GGA-PBEsol predicts that CsMgZn3As3 (Pmm2) (remark: doubtful: the gap is so narrow that the bands may be inverted) has an electron effective mass of 0.18 m₀.
r2SCAN meta-GGA gives the (110) surface plane of Ga8Sn (I4/mmm) (thickness t = 18.4 Å) a work function of 4.27 eV.
DD-r2SCANH gives Cs2MgCdP2 (P-4m2) a calculated width of the largest electronic gap close to E_F of 1.917 eV and a calculated energy separation between the highest filled and lowest empty states of 1.917 eV.
r2SCAN meta-GGA predicts that Ba4BiTeO (Cmcm) has a lattice parameter a of 7.382 Å, a b of 19.20 Å and a c lattice constant of 7.316 Å.
DFT-LDA predicts that the (110) surface plane of SrAuAs (I4_1md) (thickness t = 6.2 Å) (remark: doubtful: it includes the strain energy of another functional's geometry) has a surface energy γ of 0.73 J/m^2.
r2SCAN meta-GGA gives a neutral Pt vacancy defect (VPt) (site 1 of 4) in Ca2Pt7GaP3 (I-4m2) (periodic cell with 26 atoms) an average displacement of first-nearest-neighbor atoms away from the defect site of -0.025 Å and a largest displacement of a host atom of 0.088 Å.
mTASK predicts that the neutral C interstitial (C(i)) in Ta3As (P1) (periodic cell with 32 atoms) has a density of electronic states g(E) within roughly 0.4 eV on either side of the Fermi level of 0.461 states/eV per atom.
DFT-LDA gives an O atom occupying an As lattice site (OAs) (next to 1 Ga and 3 In) in In2GaAlAs4 (Pm) (on 1 of 16 sublattice sites) (remark: doubtful: it includes the strain energy of another functional's geometry) a substitutional energy of -1.83 eV.